formula & space group & case & functional & remark & result & observed \\
\hline
AgSn4Sb5 & I4/mmm & - & PET-OMat-S (machine-learned potential) & - & lowest Γ-point phonon frequency excluding acoustic modes (imaginary reported as negative) 15.50 cm⁻¹ & - \\
RbCl & R3m & - & LDA & - & theoretical width of the largest electronic gap close to EF 4.314 eV; theoretical energy gap between occupied and unoccupied states 4.314 eV & RbCl (Fm-3m): band gap = 8.29 eV \\
(100) Ni8In surface & I4/mmm & 7.6 Å film & PBEsol & - & density of states within about 0.2 eV of the Fermi energy 1.724 states/eV per atom; degree of spin polarisation around EF -78.71 %; largest local magnetic moment (spin contribution) 0.754 μB & - \\
BaPdZn2 & R3m & (11-20) surface, 4.4 Å film & HSE12s & - & WF 2.4 eV & - \\
Mg2ZrPt3 & P-3m1 & - & PBEsol & - & density of states within about 0.4 eV of the Fermi energy 0.490 states/eV per atom & - \\
RbKNaSb & F-43m & (110) surface, 14.4 Å film & MS2 & doubtful: it includes the strain energy of another functional's geometry & specific surface energy 0.3 J/m2 & - \\
In3Se4 & R-3m & Be atom occupying an In lattice site (BeIn) (3-fold site), 1 in 12 & TM & - & density of states within about 0.4 eV of the Fermi energy 0.172 states/eV per atom & - \\
ordered W0.5Mo0.5S2 & - & 2D sheet & PBEsol & - & VBM depth below vacuum 5.9 eV & - \\
(100) LaNi2Si2 surface & P4/nmm & 8.1 Å film & HSE06 & - & WF 3.8 eV & - \\
Sc2HfB6 & P6/mmm & neutral C interstitial (C_{i}), 27-atom cell & rMS-RPBEl & - & density of states within about 0.4 eV of the Fermi energy 0.205 states/eV per atom & - \\
FeCo3Ni8 & P-31m & (10-10) surface, 3.7 Å film & HSE06 & - & theoretical band-gap energy 0.0 eV & - \\
DySI & Pmmn & 2D sheet, 1 layer & r²SCAN+D3(BJ) & not the ground state & VBM depth below vacuum 6.7 eV & - \\
M'-YTaO4 & P2/c & Au atom occupying a Ta lattice site (AuTa), 1 in 4 & r2SCAN & - & theoretical energy gap between occupied and unoccupied states 1.942 eV & - \\
Ta2Nb5Pd & I4/mmm & neutral antisite Nb on the Pd sublattice (NbPd), 32-atom cell, from the pure elements & PBEsol & - & ΔEf 0.6 eV & - \\
(110) IrNi4 surface & I4/m & 11.9 Å film & HSE06 & - & theoretical band-gap energy 0.0 eV & - \\
TaMnNi5Rh & Pmmm & - & PBEsol & - & density of states within about 0.4 eV of the Fermi energy 0.825 states/eV per atom; degree of spin polarisation around EF 18.76 %; largest local magnetic moment (spin contribution) 3.308 μB; mixing energy relative to TaMnRh6 and TaMnNi6 in the P4/mmm structure 3.202 meV per atom & - \\